DFT results

[r²SCAN+rVV10] TiO₂:In,H (rutile, 2 In_Ti + 2 H_i in 8 f.u.), unstressed, most stable arrangement identified, Pm space group (remark: not checked against measurements; another form of the cell is lower in this method): mean Ti–X distance (X = bonded atom) = 1.944 angstrom, minimum bond length around Ti = 1.870 angstrom, effective co-ordination number of titanium = 5.5, max. Ti displacement from ideal site = 0.21 angstrom, mean In–X distance (X = bonded atom) = 2.150 angstrom, minimum bond length around In = 2.133 angstrom